{"compound": "Ta4CN", "space_group": "P31m", "method": "PBEsol", "average DOS within approximately ±0.4 eV of the Fermi level [states/eV per atom]": 0.332}
{"compound": "TaMo3As4", "space_group": "Cmc21", "method": "vdW-DF-cx", "average DOS within approximately ±0.4 eV of the Fermi level [states/eV per atom]": 0.589}
{"compound": "Mn2NiPd", "space_group": "Pmmm", "system": "constrained to the Mn2PtPd lattice", "method": "r2SCAN", "average DOS within approximately ±0.4 eV of the Fermi level [states/eV per atom]": 0.414, "maximum spin magnetic moment on a single atom [μ_B]": 4.091}
{"compound": "WCr3O8", "space_group": "Cmmm", "system": "(001) in-plane biaxial strain of -0.8%", "method": "PBE", "average DOS within approximately ±0.4 eV of the Fermi level [states/eV per atom]": 0.243, "spin polarization near the Fermi level [%]": 82.42, "maximum spin magnetic moment on a single atom [μ_B]": 2.695}
{"compound": "Fe7Si4", "space_group": "P-6m2", "system": "constrained to the Fe7Ge4 lattice", "method": "AM05", "average DOS within approximately ±0.4 eV of the Fermi level [states/eV per atom]": 0.928, "spin polarization near the Fermi level [%]": -33.97, "maximum spin magnetic moment on a single atom [μ_B]": 2.340}
{"compound": "Ti2TaMoAl12", "space_group": "P4/mmm", "system": "shear strain of +4.5% between the [110] and [001] directions", "method": "r2SCAN", "average DOS within approximately ±0.4 eV of the Fermi level [states/eV per atom]": 0.286, "ΔE vs. the undeformed cell [meV/atom]": 11.13, "τ_shear [GPa]": 5.117}
{"compound": "Mo3ReS8", "space_group": "Pmm2", "system": "(010) in-plane biaxial strain of -1.5%", "method": "PBE", "average DOS within approximately ±0.4 eV of the Fermi level [states/eV per atom]": 0.227}
{"compound": "Li2PbGeS4", "space_group": "P-421m", "method": "r2SCAN+rVV10", "average DOS within approximately ±0.4 eV of the Fermi level [states/eV per atom]": 0.201}
{"compound": "HfNb3S8", "space_group": "I-42m", "method": "AM05", "remark": "doubtful", "average DOS within approximately ±0.4 eV of the Fermi level [states/eV per atom]": 0.741}
{"compound": "TeMoO6", "space_group": "P21/m", "method": "rVV10", "remark": "doubtful", "average DOS within approximately ±0.4 eV of the Fermi level [states/eV per atom]": 0.168}
{"compound": "TaNb2C3", "space_group": "Cm", "method": "WC", "average DOS within approximately ±0.4 eV of the Fermi level [states/eV per atom]": 0.442}
{"compound": "γ-brass Ag5Zn8", "system": "+3% axial strain in the [111] direction", "method": "PBE", "remark": "doubtful", "average DOS within approximately ±0.4 eV of the Fermi level [states/eV per atom]": 0.184}